Calculated properties

Q: What does RPBE give for a substitutional scandium atom in Ir (remark: the same calculation in PBEsol missed its lab check)?
A: The elastic dipole P, with Pij = P δij (positive for expansion of the host) is 6.8 eV.